{"compound": "Cu2Ta4O11", "space_group": "P212121, no. 19", "method": "r2SCAN+U", "cell volume per atom [Å³ per atom]": 12.3}
{"compound": "HfZrAl6", "space_group": "I4mm, no. 107", "method": "GGA-PBEsol", "bulk elastic modulus [GPa]": 110}
{"compound": "Zn2Mo3O8", "space_group": "P63mc, no. 186", "method": "derived from AMSET without the carriers' screening of phonons (r2SCAN's bands fitted to HSE06's, with spin-orbit coupling), and from the phonons' Boltzmann equation (r2SCAN+U)", "ZT_max (n-type, T = 900 K, κph scaled from 300 K)": 0.030}
{"compound": "CdZn3Se4(30-1) slab", "space_group": "P21, no. 4", "method": "r2SCAN+rVV10", "E_surf [J m-2]": 0.48}